Simulation summary

With r²SCAN+U+rVV10, we obtain for triclinic Br4FeMg (space group P-1) (temperature: 300) (remark: without scattering by spins) a lattice thermal conductivity in its best direction at 300 K by the Boltzmann equation in r2SCAN+U of 3.92 W/(m K), a mean lattice thermal conductivity with one isotope of each element at 300 K by the Boltzmann equation in r2SCAN+U of 2.69 W/(m K), a lattice thermal conductivity along a at 300 K by the Boltzmann equation in r2SCAN+U of 3.81 W/(m K), a lattice thermal conductivity along b at 300 K by the Boltzmann equation in r2SCAN+U of 0.67 W/(m K) and a lattice thermal conductivity along c at 300 K by the Boltzmann equation in r2SCAN+U of 3.54 W/(m K).
With r²SCAN+U, we obtain for double perovskite La2MgMnO6 (temperature: 300, grain: 20) (remark: without scattering by spins) a lattice thermal conductivity in its best direction at 300 K by the Boltzmann equation in r2SCAN+U of 4.30 W/(m K), a mean lattice thermal conductivity with one isotope of each element at 300 K by the Boltzmann equation in r2SCAN+U of 3.83 W/(m K), a lattice thermal conductivity along a at 300 K by the Boltzmann equation in r2SCAN+U of 4.29 W/(m K), a lattice thermal conductivity along b at 300 K by the Boltzmann equation in r2SCAN+U of 3.97 W/(m K) and a lattice thermal conductivity along c at 300 K by the Boltzmann equation in r2SCAN+U of 3.16 W/(m K).